{"compound": "praseodymium oxide iodide", "space_group": "P4/nmm", "method": "optB86b-vdW", "mass per unit volume [g/cc]": 6.11, "energy above the lowest-energy combination of other phases [meV atom⁻¹]": -149}